Computed values

Formula  Case  Theory  Remark  Result
c-BN (001) with a TiIr overlayer  -  r2SCAN meta-GGA  -  interface energy 2.82 J/m²
a-Al$_2$O$_3$ with a crystalline NiPt metal gate  -  r2SCAN meta-GGA  a learned potential made the glass  work function of the parted electrode 5.154 eV; unrelaxed work of separation 1.100 J/m²
tetragonal LiOH (001)/cubic C (100) stack  -  r²SCAN+rVV10  -  work of separation 0.31 J/m²; shortest distance across 2.51 Å; interface dipole -0.59 eV
monoclinic Ta$_2$O$_5$ (110)/chalcopyrite MgGeAs$_2$ (101) junction  -  r²SCAN+rVV10 with HSE06 band edges  -  valence offset (film less substrate) -3.48 eV; conduction offset (film less substrate) -0.31 eV
hexagonal BN (0001)/monoclinic ZnSiO$_3$ (110) stack  -  r²SCAN+rVV10  -  work of separation 0.42 J/m²; shortest distance across 1.56 Å; interface dipole 0.09 eV
cubic NdSe (100) on a tetragonal AgAlSe$_2$ (101) substrate  -  r²SCAN+rVV10 with HSE06 band edges  this method failed a lab check: a barrier's change between two metals on one substrate; 4f levels left out  electron barrier 0.58 eV; hole barrier 1.73 eV
LaGe on Ge(110)  -  r²SCAN with HSE06 band edges  -  electron barrier 0.65 eV; hole barrier 0.00 eV
NbRh on c-BN(110)  -  r2SCAN meta-GGA  -  interface energy 3.59 J/m²
cubic GaAs (110)/cubic CdS (110) junction  -  r²SCAN+rVV10 with dielectric-dependent hybrid r²SCAN band edges  -  valence offset (film less substrate) 1.61 eV
tetragonal InGaP$_2$ (100) [zincblende (110)]/tetragonal Ga$_2$AsP (112) [zincblende (110)] junction, coincidence cell 4  -  r²SCAN+rVV10 with dielectric-dependent hybrid r²SCAN band edges  not checked against measurements  valence offset (film less substrate) -0.16 eV; conduction offset (film less substrate) -0.11 eV
tetragonal PrSF (001)/tetragonal SrS$_2$ (112) stack  -  r²SCAN+rVV10  -  work of separation 0.59 J/m²; shortest distance across 2.76 Å; interface dipole 0.67 eV
zinc-blende BN (110)/CaF2-type NiSi$_2$ (110) stack  -  r²SCAN+rVV10  this method missed its lab check  static permittivity of the film along the normal 7.13
a-Al$_2$O$_3$ with a crystalline TaVN$_2$ metal gate  -  r2SCAN meta-GGA  a learned potential made the glass  work function of the parted electrode 2.992 eV; unrelaxed work of separation 1.672 J/m²
a-Al$_2$O$_3$ with a crystalline W$_3$Ir metal gate, with 7 interfacial O atoms per nm²  -  r2SCAN meta-GGA  a learned potential made the glass; this method failed its lab check  effective work function 4.980 eV
H as an interstitial at the interface of SiO2 on Si(001), model with a dimer  1.69×10¹⁴ per cm²  r2SCAN meta-GGA  an idealized interface; this method failed its lab check  segregation energy (from the interior of Si) -0.79 eV; potential step from the dopant (rise of SiO2's bands against Si's) -0.15 eV
a-ZrO$_2$ with a crystalline HfVN$_2$ metal gate, with 2 interfacial O atoms per nm²  -  r2SCAN meta-GGA  a learned potential made the glass; this method failed its lab check  effective work function 3.930 eV
R-3m Bi2Te3(0001) on R-3c Ga2O3(0001)  -  r²SCAN+rVV10  -  work of separation 0.40 J/m²; shortest distance across 2.77 Å; interface dipole -0.65 eV
W (110)–rock salt-structured NaF (110) interface  -  r²SCAN+rVV10  this method failed a lab check: a work of adhesion's change between two substrates  work of separation 0.82 J/m²; work of adhesion (at most twice the metal's surface energy) 0.82 J/m²; contact angle 142 degrees
SrTiO$_3$/Ca$_{0.5}$Pb$_{0.5}$Sn$_{0.5}$Ti$_{0.5}$O$_3$ heterojunction, (001) orientation, at the in-plane lattice constant of Ca$_{0.5}$Pb$_{0.5}$Sn$_{0.5}$Ti$_{0.5}$O$_3$  -  a dielectric-dependent hybrid with spin–orbit coupling  -  hole barrier from the first layer into the second -0.861 eV; theoretical first layer's gap 3.418 eV; theoretical second layer's gap 3.414 eV
Pd (001)–orthorhombic perovskite-structured LaScO$_3$ (100) interface  -  r²SCAN+rVV10  -  spacing 1.76 Å
tetragonal TaO$_2$ (110)/tetragonal FePd (100) stack  -  r²SCAN+rVV10  -  work of separation 1.54 J/m²; shortest distance across 1.94 Å; contact potential 0.52 eV
WB2 on InGaP2(110)  -  r²SCAN with HSE06 band edges  this method failed its lab check  electron barrier 0.53 eV; hole barrier 1.21 eV
cubic AlAs (110)/tetragonal ZnSnP$_2$ (110) junction  -  HSE06 hybrid DFT  not checked against measurements  valence offset (film less substrate) -0.16 eV; conduction offset (film less substrate) 0.10 eV
a-HfSiO$_4$ with a crystalline MoTiC$_2$ metal gate, with 7 interfacial O atoms per nm²  -  r²SCAN with HSE06 band edges  a learned potential made the glass; doubtful  hole barrier 4.138 eV